| formula | space group | method | average distance from Te to its 3 nearest neighbors [angstrom] |
|---|---|---|---|
| VMo3Te8 | Pm, No. 6 | r2SCAN+D3(BJ) | 2.736 |